Simulation summary

| Formula | Space group | Case | Theory | Result |
|---|---|---|---|---|
| Sr$_{2}$Au$_{6}$GaSn | Pmmn | - | r²SCAN | tin 5s occupation number per atom 1.6; occupied Sn 5s band centre relative to E$_{F}$ -7.67 eV; tin 5p occupation number per atom 3.3; occupied Sn 5p band centre relative to E$_{F}$ -3.01 eV |
| CoSnTeO6 | P-31c | - | r2SCAN+U | closest Te–O contact distance 1.94 Å; closest Sn–O contact distance 2.06 Å; closest Co–O contact distance 2.17 Å |
| SrC$_{8}$ | Fddd | - | HSE | calculated electronic band gap 0.0 eV |
| Mg$_{2}$NiZn$_{2}$ | C2/c | - | r²SCAN | K$_{0}$ 73 GPa |
| LaRhTiO6 | C2 | - | r²SCAN | effective density of states in the valence band at 300 K 4.6e+20 cm⁻³; ΔE to next VB (same spin) 0.09 eV; magnitude of the VBM offset between spin channels 0.18 eV |
| YScAl$_{2}$ | P4/mmm | - | r²SCAN | free-carrier plasma frequency 3.65 eV; rms band velocity at the Fermi level 5.53 ×10⁵ m/s; electrical resistivity times electron MFP 21.1 ×10⁻¹⁶ Ω m²; minimum unscreened plasma frequency 3.63 eV; plasma frequency along the direction where it is highest 3.68 eV; best-axis ρλ 19.8 ×10⁻¹⁶ Ω m² |
| RhAuZn$_{6}$ | Fmmm | - | r²SCAN | EFG tensor eigenvalue V$_{zz}$ for Rh 1.34 ×10²¹ V/m²; electric field gradient asymmetry η at the rhodium nucleus 0.92 |
| PdAuZnAl | F-43m | - | r²SCAN | DOS at E$_{F}$ with SOC 0.27 per eV per atom |
| Mn5CrO12 | C2/m | - | r2SCAN+U+rVV10 | net magnetic moment μ 0.9 Bohr magnetons per atom |
| CaCoRuSi2 | I-4m2 | - | r²SCAN | σ$_{abs}$/V for a small spherical nanoparticle in water at λ = 400–700 nm 17 μm²/μm³; σ$_{abs}$/V for a small spherical nanoparticle in water at λ = 700–1350 nm 7.0 μm²/μm³ |
| ScIr2Si2 | I4/mmm | 193Ir Mössbauer spectrum | r²SCAN | Ir Mössbauer isomer shift with respect to iridium metal -0.03 mm/s |
| Ac$_{2}$O$_{2}$(CN$_{2}$) | P$\bar{3}$m1 | - | r2SCAN + SOC | r2SCAN band gap with spin-orbit coupling 3.64 eV |
| Ba2ZnTeS5 | Cmc21 | - | r2SCAN+rVV10 | ΔE$_{hull}$ 54 meV per atom; cohesive energy (E$_{coh}$) 3.99 eV atom⁻¹; density ρ 4.54 g cm⁻³; formation energy with SOC -1.315 eV atom⁻¹ |
| CsRbHfF$_{6}$ | P$\bar{3}$1c | - | r²SCAN | electron effective mass for density of states calculations 0.58 m_e; CB effective density of states at 300 K 1.1e+19 cm⁻³; energy separation between the two lowest conduction bands 1.04 eV; effective mass of holes 22 m_e; valence-band density-of-states effective mass 23 m_e; effective density of states in the valence band at 300 K 2.7e+21 cm⁻³ |
| ZnBeS$_{2}$ | R3m | - | r2SCAN shifted to the HSE06 gap | E$_{onset}$ (direct absorption, α = 1/μm) 4.54 eV; calculated offset of the absorption onset above the band gap 0.65 eV; E$_{onset}$ (direct absorption, α = 10/μm) 5.40 eV; α$_{direct}$ at λ = 589 nm 0.00 per μm; photovoltaic efficiency limit of a 0.5 μm film from direct optical transitions 0.0 % |
| Rb$_{3}$NaCe$_{2}$Te$_{6}$ | C2/m | - | r2SCAN+rVV10 | ΔE$_{hull}$ 50 meV per atom; cohesive energy (E$_{coh}$) 3.66 eV atom⁻¹; density ρ 4.78 g cm⁻³; formation energy with SOC -1.384 eV atom⁻¹ |